{"compound": "RuRhNi2Al4", "space_group": "No. 166", "method": "SevenNet-0 (machine-learned potential)", "average volume per atom [Å3/atom]": 13}